First-principles data

gallium nitride (GaN) [No. 186], primary N recoil, wurtzite lattice, 4 Ga nearest neighbours, simulation cell of 192 atoms at 0 K, initial velocity at roughly 3° to [10-10] and 59° to the direction towards a bonded neighbour, along a line passing 0.5 Å from the Ga atom 3.7 Å in front, a single 20.6 eV recoil event by r2SCAN molecular dynamics → recoil atom kinetic energy after 2.67 fs 19.21 eV, recoil atom kinetic energy after 4.02 fs 17.95 eV, recoil atom kinetic energy after 5.39 fs 16.64 eV, recoil atom kinetic energy after 8.28 fs 14.18 eV, recoil atom kinetic energy after 11.4 fs 11.17 eV, recoil atom kinetic energy after 17.7 fs 6.63 eV
β-gallium oxide, C in an interstitial position, charge +1, spin 1/2, about C1 symmetry, nucleus: Ga with 3 O at 1.82 to 1.86 Å and 1 C at 1.89 Å, 1.89 Å from the atom with the most spin by DFT-HSE06 (remark: this charge is never the stable one) → spin density integrated over the atom's Voronoi cell 0.019 electrons, integrated s spin density inside the atomic PAW sphere -0.005 electrons, p contribution to the site's PAW-sphere spin magnetisation 0.001 electrons, d contribution to the site's PAW-sphere spin magnetisation 0.012 electrons
bond scission in adsorbed HfNI2 yielding HfI2* + N* on the Hf/N termination of HfN(100) by optB88-vdW//rev-vdW-DF2 (remark: this method puts whole depositions too far uphill) → reaction energy with each species adsorbed separately 2.48 eV
ordered Ga0.875Al0.125As [No. 216], Sc-on-Ga substitution, ordered-alloy host, defect on the 24g position with 4 As neighbours (mean distance 2.46 Å), pure elements as chemical-potential references, Δμ = 0 by rev-vdW-DF2 with HSE06 band edges (remark: not checked against measurements) → formation energy (EF = Eg/2) -0.44 eV, most stable charge state with the Fermi level at midgap 0.00 e
AlH3(N(CH3)3) adsorbed on Al-terminated Al3Ta(110) precovered with 8.6 CH3O per nm², surface cell area 1.4 nm² by rev-vdW-DF2 (remark: an adsorbed state may be short-lived; it may split as it lands; the layer has a lower arrangement that the search missed) → adsorbate net charge from Bader charge analysis 0.02 e, work-function difference between the surface with and without the adsorbate -0.53 eV, highest unscaled harmonic adsorbate frequency ω_max 3056 cm-1
reaction Al(N(CH3)2)* + H* → Al* + HN(CH3)2* on Al/Cu-terminated η2-CuAl(001) (axes b < c < a) by optB88-vdW//rev-vdW-DF2 (remark: this method puts whole depositions too far uphill) → reaction energy with each species adsorbed separately 0.29 eV
the aqueous cleavage of the Si-N bond of Si(NHSiH3)(OH)2-NHSiH3 (a cluster model of silicon nitride) by H2PO4⁻, 3 further explicit waters, etchant at 1 mol/L, an alternative to the lowest path found, associative path by LC-ωPBE-D3(BJ)/SMD//B3LYP-D4 (remark: this method missed its lab check; ωB97M-V's Si-N barriers are far below those from measured etch rates) → overall free-energy barrier ΔG‡ (25 °C, largest climb from the reactants or any earlier minimum) 56.2 kJ mol⁻¹
ordered Mg0.125Zn0.875Se [No. 216], Pd-on-Mg substitution, ordered alloy by DD-RSH-CAM → dNN(Pd–Se) at q = +1 2.46 Å, Δr(Pd) from the lattice site, q = +1 0.03 Å, dNN(Pd–Se) at q = 0 2.47 Å, Δr(Pd) from the lattice site, q = 0 0.14 Å, dNN(Pd–Se) at q = -1 2.50 Å, Δr(Pd) from the lattice site, q = -1 0.07 Å
silicon (Si), pair made of a substitutional Te impurity and a substitutional Se impurity, spin state with total moment 1 μB for defect charge +1 and 0 μB for defect charge 0 by HISS (remark: depends on the cell's size; such values missed their lab check) → emission linewidth at 0 K for electron capture by the +1 charge state 0.03 eV, free-to-bound emission linewidth at 0 K (hole capture in charge state 0) 0.03 eV
the reaction CH3N(CH2)CH2* → CH3N(CH)CH2* + H* on Al-terminated Ni2Al3(10-11) by rev-vdW-DF2 (remark: this method missed its lab check) → barrier height from the adsorbed reactant to the transition state 1.26 eV
α-cristobalite SiO2(101) with 4.9 single silanols per nm², reaction O-Ti(C5H5)(NMe2)2* + O3 → O-Ti(NMe2)2(C5H5O3)* (oxidant's insertion; following O-H* + TiCp(NMe2)3 → O-Ti(C5H5)(NMe2)2* + HNMe2; the grafted Ti is bonded to one O of the surface), 1.63 nm² cell by r2SCAN+rVV10 (remark: not checked against measurements) → product energy referenced to the separated reactants -1.01 eV, reaction energy relative to the separated reactants, product at the best site found -1.11 eV
CH3CHOH adsorbed on the MeCp-precovered Ru(0001) surface (1.9 MeCp/nm²), surface cell area 1.59 nm² by rev-vdW-DF2 → intramolecular O–H bond length of the adsorbed species 0.99 Å
ordered AlSb0.125As0.875 [No. 216], Rh-on-Al substitution, ordered-alloy host, Wyckoff position 16e, coordinated by 3 As and 1 Sb (mean bond length 2.49 Å) by DFT-r2SCAN (remark: this charge state isn't settled) → Bader charge of the Rh atom in charge state 0 -0.19 e
aqueous cleavage of the Si-Si bond of SiH(NH2)2-SiH3 (a cluster model of silicon-rich nitride) by water, in neat water with 3 additional explicit waters, associative route by ωB97M-V/C-PCM//B3LYP-D4 (remark: this method missed its lab check; the change with temperature is unreliable) → base-10 logarithm of the per-bond Eyring rate (s⁻¹) in neat water at 80 °C -0.2, base-10 logarithm of the per-bond Eyring rate (s⁻¹) in neat water at 160 °C 0.7
amorphous 4:1:1 indium-gallium-zinc oxide, O atom (bonded to 3 In and 1 Zn; 3.65 Å from the defect) at an O vacancy with one H 4.1 Å away (charge -1; as H on metal; the missing O was bonded to 3 In and 1 Ga; the metals nearest to the vacant site are In at 1.6 Å, In at 1.7 Å, In at 2.5 Å, In at 3.3 Å and In at 3.4 Å) by DFT-r2SCAN (remark: such values missed their lab check; a learned potential made the glass; it may ionize in a larger cell; metals trap two of the electrons, and in HSE06 such forms are almost never as stable as charge +1) → ¹⁷O quadrupolar coupling constant C_Q 2.49 MHz, quadrupole asymmetry parameter η 0.35
β-Si3N4(0001) surface with 6.0 NH2/nm² and 6.0 NH/nm², reaction N-H* + TiF4 → N-TiF3* + HF (first ligand exchange), 1.50 nm² supercell by r2SCAN+rVV10 → length of the newly formed Ti–N bond in the product 1.83 Å
freestanding (010)-oriented Hf0.5Zr0.5O2 thin film 6 cation layers thick, cut from the ferroelectric orthorhombic Pca2_1 phase, polar c axis, Hf planes alternating with Zr planes, every face carrying 1 units of 3 O exchanged for 2 N per 27 Å² cell by r2SCAN on r2SCAN+rVV10 geometries (remark: not checked against measurements; the bare film is only metastable) → net energy cost per swap of 3 O in the bare film for 2 N, supplied by NH3 with loss of H2O (negative if downhill) 5.026 eV
one Mn atom on free-standing pristine monolayer 1H-WSe2, at 2% biaxial tension by HSE06+rVV10 on r2SCAN+rVV10 geometries (remark: not checked against measurements; assumes that the spin changes freely) → ΔE‡ for passage through the sheet, relative to the landing site 1.23 eV, through-sheet diffusion barrier from the deepest site 0.76 eV
hydroxylated Al2O3(0001) of the α phase, with 15.3 bridging OH groups per nm², reaction O-AlMeCl* + N2O → O-AlCl(OMe)* + N2 (oxidant's insertion; following O-H* + AlMe2Cl → O-AlMeCl* + CH4; the grafted Al is bonded to one O and two OH of the surface), 1.37 nm² supercell by r2SCAN+rVV10 → ZPVE correction to ΔE‡ referenced to the adsorbed reactants -0.06 eV, ΔZPE (separated reactants → transition state) -0.04 eV, zero-point vibrational energy (ZPVE) correction to the adsorption energy prior to reaction 0.02 eV, zero-point vibrational energy (ZPVE) correction to the energy of reaction, from separated reactants to separated products 0.03 eV
rearranged fluorinated wurtzite ZnO(10-10) with surface F, after HF adsorption to a coverage of 6.0 nm⁻², 1.34 nm² surface cell by HSE06//r2SCAN+rVV10 (remark: a rebuilt layer, which a real surface needn't reach) → shift of the vacuum level from the unmodified surface, relative to the potential deep in the slab -0.56 eV
interstitial O near the interface of amorphous HfO2 on amorphous InGaZn4O7, 5.1 Å into the amorphous InGaZn4O7 from interface 2, bonded to 2 Ga + 2 Zn at charge 0, bonded to 2 Ga + 2 Zn at charge -2 by DFT-HSE06 (remark: one site in one model; a metastable level; the defect moves or rebonds away from this site; this method missed its lab check) → defect level (-1/-2) above EV of a-InGaZn4O7 1.42 eV, depth of the (-1/-2) defect level below the conduction band edge of amorphous InGaZn4O7 1.05 eV, defect level (-1/-2) above EV of a-HfO2 1.45 eV, depth of the (-1/-2) defect level below the conduction band edge of amorphous HfO2 4.10 eV
vapor-phase conversion of Ta(CH3O)5 to Ta(N(CH3)2)(CH3O)4 by ligand exchange with SiH3N(CH3)2 (byproduct SiH3OCH3) by collision-limit rate theory on r2SCAN-D4//ωB97X-D3(BJ) (remark: not checked against measurements; no saddle was found, and the real rate may be far lower) → common logarithm of an upper bound on the second-order rate coefficient in cm³ molecule⁻¹ s⁻¹ at 100 °C in the infinite-pressure limit -11.3, common logarithm of an upper bound on the second-order rate coefficient in cm³ molecule⁻¹ s⁻¹ at 200 °C in the infinite-pressure limit -11.0, common logarithm of an upper bound on the second-order rate coefficient in cm³ molecule⁻¹ s⁻¹ at 300 °C in the infinite-pressure limit -10.8, common logarithm of an upper bound on the second-order rate coefficient in cm³ molecule⁻¹ s⁻¹ at 400 °C in the infinite-pressure limit -10.7
amorphous In-Zn oxide (In:Zn = 5:1), O atom (bonded to 3 In; 2.99 Å from the defect) at an O vacancy (charge 0; the missing O was bonded to 4 In; nearest metals In at 1.9 Å, In at 2.3 Å, In at 2.5 Å, In at 2.7 Å and Zn at 3.1 Å) by LAK on r2SCAN geometries (remark: such values missed their lab check; a learned potential made the glass; it may ionize in a larger cell) → ¹⁷O quadrupolar coupling constant C_Q 3.01 MHz
a CuInP2S6-type monolayer of CuYP2Se6, relaxed from a polar start, dipole pointing up by DFT-r2SCAN (remark: not checked against measurements; another form is lower than the polar one) → lattice parameter 6.540 Å, thickness t between the top and bottom planes of atoms 3.55 Å, out-of-plane 2D polarisation (positive upwards) 3.67 pC/m, electrostatic potential step ΔV (upper minus lower vacuum) 0.415 V